Crystal  Space group  Theory  Calculated band gap [eV]
BeCl2  I-42d  HSE12  8.30